Calculated properties

At the r²SCAN level, hexagonal Nb2AlB3 (P6/mmm) (wavelength: 633, thickness: 10) shows a minimum principal-axis plasma energy ħω_p,min of 5.37 eV, a reflectance R at λ = 633 nm of 55 %, a plasmonic FOM (−Re ε/Im ε) at 633 nm of 0.24, a lightness index L* of 76, an a* of 1 and a b* color value (+ yellow, − blue) of 8.
According to r²SCAN+rVV10, orthorhombic NiSeI (Pmmn) has a minimum principal-axis plasma energy ħω_p,min of 0.79 eV, a solar absorptance α_s (flat surface) of 51 %, a plasmonic FOM (−Re ε/Im ε) at 633 nm of 0.00, a reflectance R at λ = 633 nm of 50 %, a polarised reflectance contrast ΔR at 633 nm of 16 points and a T_vis (daylight, 10 nm thick film) of 40 %.
According to r²SCAN, tetragonal KCuTe2 (P4/nmm) (wavelength: 633, thickness: 10) has a minimum principal-axis plasma energy ħω_p,min of 0.18 eV, a width of the transparency window above the lowest plasmon of 0.48 eV, a reflectance R at λ = 633 nm of 66 %, a plasmonic FOM (−Re ε/Im ε) at 633 nm of 2.24, a lightness index L* of 76 and an a* of 11.
According to GGA-PBE, tetragonal Y2MgGa2 (P4/mbm) (wavelength: 633, thickness: 10) has a minimum principal-axis plasma energy ħω_p,min of 2.89 eV, a reflectance R at λ = 633 nm of 50 %, a plasmonic FOM (−Re ε/Im ε) at 633 nm of 0.09, a lightness index L* of 76, an a* of -1 and a b* color value (+ yellow, − blue) of 5.
At the r²SCAN+rVV10 level, tetragonal titanium(III) oxyfluoride (P4/mmm) shows a minimum principal-axis plasma energy ħω_p,min of 1.63 eV, a solar absorptance α_s (flat surface) of 29 %, a plasmonic FOM (−Re ε/Im ε) at 633 nm of 5.69, a reflectance R at λ = 633 nm of 62 % and a polarised reflectance contrast ΔR at 633 nm of 80 points.
According to r²SCAN, orthorhombic ZrBrCl2 (Cmcm) has a minimum principal-axis plasma energy ħω_p,min of 0.15 eV, a solar absorptance α_s (flat surface) of 71 %, a plasmonic FOM (−Re ε/Im ε) at 633 nm of 0.00, a reflectance R at λ = 633 nm of 33 % and a T_vis (daylight, 10 nm thick film) of 98 %.
According to r²SCAN, rhombohedral NaCu2S2 (R3m) (wavelength: 633, thickness: 10) has a minimum principal-axis plasma energy ħω_p,min of 1.01 eV, a median-to-maximum ratio of the plasma frequencies along the three principal axes of 1, a width of the transparency window above the lowest plasmon of 0.15 eV, a reflectance R at λ = 633 nm of 7 %, a plasmonic FOM (−Re ε/Im ε) at 633 nm of 0.00 and a lightness index L* of 42.
According to r²SCAN+rVV10, Li5Pt2 (P4/mbm) (wavelength: 633, thickness: 10) has a minimum principal-axis plasma energy ħω_p,min of 3.43 eV, a median-to-maximum ratio of the plasma frequencies along the three principal axes of 0.42, a reflectance R at λ = 633 nm of 43 %, a plasmonic FOM (−Re ε/Im ε) at 633 nm of 0.50, a lightness index L* of 71 and an a* of 2.
At the r²SCAN+rVV10 level, trigonal Cs2PtAu (P-3m1) shows a minimum principal-axis plasma energy ħω_p,min of 0.32 eV, a solar absorptance α_s (flat surface) of 63 %, a plasmonic FOM (−Re ε/Im ε) at 1064 nm of 0.09, a reflectance R at λ = 1064 nm of 38 %, a T_vis (daylight, 10 nm thick film) of 74 % and a polarised reflectance contrast ΔR at 1064 nm of 56 points.
At the GGA-PBEsol level, orthorhombic LiMg2HgCd2 (Pmma) (wavelength: 250, thickness: 10) shows a minimum principal-axis plasma energy ħω_p,min of 5.86 eV, a median-to-maximum ratio of the plasma frequencies along the three principal axes of 0.92, a reflectance R at λ = 250 nm of 78 %, a plasmonic FOM (−Re ε/Im ε) at 250 nm of 3.05, a lightness index L* of 93 and an a* of 0.00.
At the GGA-PBEsol level, tetragonal Pt3Ga5As (I-4m2) (wavelength: 633, thickness: 10) shows a minimum principal-axis plasma energy ħω_p,min of 5.37 eV, a reflectance R at λ = 633 nm of 68 %, a plasmonic FOM (−Re ε/Im ε) at 633 nm of 0.74, a lightness index L* of 82, an a* of 2 and a b* color value (+ yellow, − blue) of 9.
According to GGA-PBEsol, ThRu2SiC (Cmcm) (wavelength: 450, thickness: 10) has a minimum principal-axis plasma energy ħω_p,min of 2.47 eV, a reflectance R at λ = 450 nm of 53 %, a plasmonic FOM (−Re ε/Im ε) at 450 nm of 0.00, a lightness index L* of 77, an a* of 0.00 and a b* color value (+ yellow, − blue) of -1.
According to GGA-PBEsol, tetragonal LiSc2O3 (I41/amd) (wavelength: 633, thickness: 10) has a minimum principal-axis plasma energy ħω_p,min of 3.16 eV, a median-to-maximum ratio of the plasma frequencies along the three principal axes of 1, a width of the transparency window above the lowest plasmon of 2.55 eV, a reflectance R at λ = 633 nm of 60 %, a plasmonic FOM (−Re ε/Im ε) at 633 nm of 1.82 and a lightness index L* of 65.
At the r²SCAN+rVV10 level, monoclinic LiAg4SbO4 (P2/c) shows a minimum principal-axis plasma energy ħω_p,min of 1.10 eV, a solar absorptance α_s (flat surface) of 63 %, a plasmonic FOM (−Re ε/Im ε) at 633 nm of 0.00, a reflectance R at λ = 633 nm of 12 %, a T_vis (daylight, 10 nm thick film) of 79 % and a polarised reflectance contrast ΔR at 633 nm of 22 points.
According to r²SCAN+rVV10, monoclinic YCCl (C2/m) (wavelength: 633, thickness: 10) has a minimum principal-axis plasma energy ħω_p,min of 0.19 eV, a width of the transparency window above the lowest plasmon of 0.02 eV, a reflectance R at λ = 633 nm of 38 %, a plasmonic FOM (−Re ε/Im ε) at 633 nm of 0.00, a lightness index L* of 65 and an a* of 0.00.
At the r²SCAN+rVV10 level, tetragonal RbMg2Bi2 (I4/mmm) shows a minimum principal-axis plasma energy ħω_p,min of 2.07 eV, a solar absorptance α_s (flat surface) of 67 %, a plasmonic FOM (−Re ε/Im ε) at 1550 nm of 0.00, a reflectance R at λ = 1550 nm of 23 % and a polarised reflectance contrast ΔR at 1550 nm of 34 points.
According to GGA-PBEsol, BaPt (P63/mmc) (wavelength: 1064, thickness: 10) has a minimum principal-axis plasma energy ħω_p,min of 2.26 eV, a median-to-maximum ratio of the plasma frequencies along the three principal axes of 0.89, a reflectance R at λ = 1064 nm of 48 %, a plasmonic FOM (−Re ε/Im ε) at 1064 nm of 0.28, a lightness index L* of 66 and an a* of 0.00.
According to r²SCAN, tetragonal BaPbI (P4/nmm) has a minimum principal-axis plasma energy ħω_p,min of 0.39 eV, a solar absorptance α_s (flat surface) of 44 %, a plasmonic FOM (−Re ε/Im ε) at 633 nm of 0.00, a reflectance R at λ = 633 nm of 64 % and a T_vis (daylight, 10 nm thick film) of 77 %.
According to r²SCAN, Cu14ZnB22O33 (Cm) (wavelength: 633, thickness: 10) has a minimum principal-axis plasma energy ħω_p,min of 0.00 eV, a median-to-maximum ratio of the plasma frequencies along the three principal axes of 0.99, a width of the transparency window above the lowest plasmon of 0.00 eV, a reflectance R at λ = 633 nm of 42 %, a plasmonic FOM (−Re ε/Im ε) at 633 nm of 0.32 and a lightness index L* of 68.
According to r²SCAN, rhombohedral Li15Cu8Al6 (R-3m) has a minimum principal-axis plasma energy ħω_p,min of 4.43 eV, a solar absorptance α_s (flat surface) of 18 %, a plasmonic FOM (−Re ε/Im ε) at 633 nm of 3.41, a reflectance R at λ = 633 nm of 87 %, a T_vis (daylight, 10 nm thick film) of 56 % and a polarised reflectance contrast ΔR at 633 nm of 5 points.
According to r²SCAN, tetragonal BaNi2Te2 (I4/mmm) has a minimum principal-axis plasma energy ħω_p,min of 3.44 eV, a solar absorptance α_s (flat surface) of 56 % and a T_vis (daylight, 200 nm thick film) of 0.0 %.
According to GGA-PBEsol, cubic IrPtP (F-43m) (wavelength: 800, thickness: 10) has a minimum principal-axis plasma energy ħω_p,min of 4.72 eV, a median-to-maximum ratio of the plasma frequencies along the three principal axes of 1, a reflectance R at λ = 800 nm of 56 %, a plasmonic FOM (−Re ε/Im ε) at 800 nm of 0.00, a lightness index L* of 80 and an a* of -4.
According to r²SCAN, cubic NaLi2Au (Fm-3m) has a minimum principal-axis plasma energy ħω_p,min of 5.71 eV, a solar absorptance α_s (flat surface) of 18 %, a plasmonic FOM (−Re ε/Im ε) at 555 nm of 3.28, a reflectance R at λ = 555 nm of 87 %, a T_vis (daylight, 10 nm thick film) of 53 % and a polarised reflectance contrast ΔR at 555 nm of 0 points.
At the GGA-PBEsol level, monoclinic Li2Y3O5 (C2/m) (wavelength: 633, thickness: 200) shows a minimum principal-axis plasma energy ħω_p,min of 1.98 eV, a width of the transparency window above the lowest plasmon of 2.83 eV, a reflectance R at λ = 633 nm of 36 %, a plasmonic FOM (−Re ε/Im ε) at 633 nm of 0.00, a lightness index L* of 52 and an a* of 19.